Formula, Space group, Case, Method, Remark, Result
a perfect crystal of C11b WSi2, -, "pulled normal to (101) at 0 K with the lateral lattice held and no shear, in its smallest cell, which allows no slip", PBEsol, not checked against measurements, ideal tensile strength (maximum normal stress) 43.6 GPa
Σ5 (210)[001] symmetric tilt grain boundary in fcc Cu, -, "normal tensile loading at 0 K, zero lateral strain, bicrystal of 30 sites, 3.6 Å minimum width, 12 Å GB spacing, cutoff 520 eV", PBEsol, not checked against measurements; usually a few % past an instability, ideal tensile strength (maximum normal stress) 21.4 GPa
Rh, Fm3̄m, "tensile loading in the [110] direction, uniaxial stress state", RPBE, the same calculation in r2SCAN missed its lab check, ideal tensile strength (first maximum of the true stress) 17.9 GPa
AlN, P63mc, "ordered alloy with Fe on 1 of 8 Al sites, wurtzite structure, neutral Al7FeN8 cell of symmetry P3m1, in tension along [0001], other stresses relaxed", HSE06 on r2SCAN geometries, not checked against measurements; earlier instabilities weren't tested, "ideal strength in tension, estimated at the strain where the r2SCAN stress peaks 40.8 GPa"
Σ7 (321)[-111] symmetric tilt grain boundary in bcc W, -, "normal tensile loading at 0 K, zero lateral strain, bicrystal of 60 sites, 5.5 Å minimum width, 13 Å GB spacing, cutoff 520 eV", r2SCAN, not checked against measurements; usually a few % past an instability, ideal tensile strength (maximum normal stress) 32.9 GPa
Si, Fd3̄m, "ordered alloy formed by replacing 1 out of every 8 Si atoms with B, electrically neutral P4̄3m cell of Si₇B, tensile test along [111], fully relaxed apart from the imposed strain", HSE06 on r2SCAN geometries, not checked against measurements; earlier instabilities weren't tested, "ideal strength in tension, estimated at the strain where the r2SCAN stress peaks 25.3 GPa"
Al, Fm3̄m, "constant hydrostatic P = −2 GPa, tension ∥ [100], other σij relaxed, σ and ε referenced to the state under P alone", PBEsol, not checked against measurements; in r2SCAN an instability sets in before the peak, ideal tensile strength (first maximum of the true stress) 11.4 GPa; ε_eng at peak tensile stress 35 %
GaP, F4̄3m, "tensile loading in the [100] direction, uniaxial stress state", PBEsol, the same calculation in r2SCAN missed its lab check, ideal tensile strength (first maximum of the true stress) 25.1 GPa
GaAs, F4̄3m, "ordered alloy formed by replacing 1 out of every 8 Ga atoms with Ge, electrically neutral F4̄3m cell of Ga₇GeAs₈, tensile test along [111], fully relaxed apart from the imposed strain", PBEsol, not checked against measurements; earlier instabilities weren't tested, ideal tensile strength (first maximum of the true stress) 11.7 GPa; ε_eng at peak tensile stress 17.5 %; Δσ_ideal/σ_ideal(pure host) -9.2 %
RuAl, Pm3̄m, "tensile loading in the [110] direction, uniaxial stress state", r2SCAN, "this method missed its lab check; run without spin, though a magnetic state lies lower at the highest stress; in r2SCAN an instability sets in before the peak", ideal tensile strength (first maximum of the true stress) 38.9 GPa; σ_ideal/E 0.127
perfect crystal of CsCl-type NiAl, -, "pulled normal to (111) at 0 K with the lateral lattice held and no shear, in its smallest cell, which allows no slip", RPBE, not checked against measurements, ideal tensile strength (maximum normal stress) 23.6 GPa
Ru, P6₃/mmc, "tensile loading in the [101̄1] direction, uniaxial stress state", RPBE, the same calculation in r2SCAN missed its lab check, ideal tensile strength (first maximum of the true stress) 26.1 GPa
GaN, P6₃mc, "B4 structure, stretched in the [0001] direction, other stresses relaxed to a constant 2 GPa hydrostatic tension, stress and strain as increments from the hydrostatic state", RPBE, not checked against measurements, ideal tensile strength (first maximum of the true stress) 23.7 GPa; ε_eng at peak tensile stress 11.6 %
NiSi, Pnma, "MnP-type, b < a < c, uniaxial tension along [100], all other stress components relaxed", RPBE, "the same calculation in r2SCAN missed its lab check; not well converged with the k-mesh, so an early peak may not be real", ideal tensile strength (first maximum of the true stress) 3.22 GPa
Al₂O₃, R3̄c, "α-Al2O3 structure type, tensile axis ∥ [101̄1̄], other σij = 0", RPBE, the same calculation in r2SCAN missed its lab check, ideal tensile strength (first maximum of the true stress) 15.4 GPa
CoSi2, Fm-3m, "fluorite-type structure, in tension along [110], other stresses relaxed", r2SCAN, this method missed its lab check; in r2SCAN an instability sets in before the peak, ideal tensile strength (first maximum of the true stress) 31.1 GPa; σ_ideal/E 0.142
TiN, Fm3̄m, "tensile loading in the [221] direction, uniaxial stress state", RPBE, the same calculation in r2SCAN missed its lab check; in r2SCAN an instability sets in before the peak, ideal tensile strength (first maximum of the true stress) 51.7 GPa
Ir, Fm3̄m, "stretched along [100] with all other stress components relaxed to a constant 8 GPa hydrostatic pressure, stress and strain in excess of their hydrostatic values", PBEsol, not checked against measurements; in r2SCAN an instability sets in before the peak, ideal tensile strength (first maximum of the true stress) 59.0 GPa; ε_eng at peak tensile stress 27.5 %
LiTaO₃, R3c, "LiNbO₃ structure, under uniaxial tensile stress along [21̄1̄3]", RPBE, the same calculation in r2SCAN missed its lab check, ideal tensile strength (first maximum of the true stress) 7.12 GPa
MoSi2, I4/mmm, "C11b structure, under a constant hydrostatic pressure of 4 GPa, in tension along [100], other stresses relaxed, stress and strain counted from the hydrostatic state", RPBE, not checked against measurements; in r2SCAN an instability sets in before the peak, ideal tensile strength (first maximum of the true stress) 36.2 GPa; ε_eng at peak tensile stress 15 %
interstitial carbon impurity at the Σ9 (114)[11̄0] symmetric tilt grain boundary in body-centred cubic molybdenum, -, "uniaxial tensile strain along the GB normal at 0 K with fixed transverse dimensions, one carbon atom per 0.21 nm² of GB, bicrystal of 36 sites, 4.5 Å wide at its narrowest, 14 Å between GBs", PBEsol, not checked against measurements; usually a few % past an instability, ideal tensile strength (maximum normal stress) 38.9 GPa
SiC, P6₃mc, "4H, uniaxial tensile stress along [21̄1̄3]", RPBE, the same calculation in r2SCAN missed its lab check, ideal tensile strength (first maximum of the true stress) 44.7 GPa
Ge, Fd-3m, "ordered alloy with Sn on 1 of 2 Ge sites, neutral GeSn cell of symmetry F-43m, in tension along [111], other stresses relaxed", RPBE, not checked against measurements; earlier instabilities weren't tested, ideal tensile strength (first maximum of the true stress) 8.15 GPa; ε_eng at peak tensile stress 17.5 %; Δσ_ideal/σ_ideal(pure host) -25.3 %
C, Fd3̄m, "tensile loading in the [221] direction, uniaxial stress state", r2SCAN, this method missed its lab check, ideal tensile strength (first maximum of the true stress) 91.0 GPa; σ_ideal/E 0.075
CdTe, F4̄3m, "tensile loading in the [111] direction, uniaxial stress state", RPBE, the same calculation in r2SCAN missed its lab check, ideal tensile strength (first maximum of the true stress) 4.14 GPa
Ta, Im-3m, "under a constant hydrostatic tension of 2 GPa, in tension along [111], other stresses relaxed, stress and strain counted from the hydrostatic state", r2SCAN, not checked against measurements; the structure may change to another form before the highest stress; in r2SCAN an instability sets in before the peak, ideal tensile strength (first maximum of the true stress) 29.1 GPa; ε_eng at peak tensile stress 37.5 %
Fe, Im3̄m, "tensile loading in the [100] direction, uniaxial stress state", RPBE, the same calculation in PBEsol missed its lab check; functionals differ widely for this metal, ideal tensile strength (first maximum of the true stress) 9.29 GPa
BAs, F-43m, "in tension along [100], other stresses relaxed", HSE06 on r2SCAN geometries, the same calculation in r2SCAN missed its lab check, "ideal strength in tension, estimated at the strain where the r2SCAN stress peaks 56.2 GPa"
BN, F4̄3m, "tensile loading in the [110] direction, uniaxial stress state", HSE06 on r2SCAN geometries, the same calculation in r2SCAN missed its lab check; in r2SCAN an instability sets in before the peak, "ideal strength in tension, estimated at the strain where the r2SCAN stress peaks 94.5 GPa"
Si₃N₄, P6₃/m, "β-Si₃N₄ structure, uniaxial tensile stress along [101̄0]", r2SCAN, this method missed its lab check, ideal tensile strength (first maximum of the true stress) 62.8 GPa; σ_ideal/E 0.182
HfO₂, P2₁/c, "baddeleyite, a < b < c, β = 100°, uniaxial tensile stress along [101]", PBEsol, the same calculation in r2SCAN missed its lab check, ideal tensile strength (first maximum of the true stress) 10.7 GPa
CeO₂, Fm3̄m, "fluorite structure, uniaxial tension along [111], all other stress components relaxed", RPBE, the same calculation in r2SCAN missed its lab check, ideal tensile strength (first maximum of the true stress) 6.84 GPa